Calculations on Co on Hf's site in monoclinic HfO2 (P21/c) (charge +1, spin 1, about C1 symmetry, nucleus: Co with 6 O at 1.83 to 2.06 Å, part of the defect and with the most spin) with DD-PBE0 on HSE06 geometries (remark: transition-metal guests' couplings missed their lab check; a lower, rearranged state exists; the ground state is unsure; the orbital term is left out, and may be large) yield a ⁵⁹Co isotropic hyperfine parameter a of -68.5 MHz and an anisotropic ⁵⁹Co hyperfine parameter b (A∥ = a + 2b) of 60.1 MHz.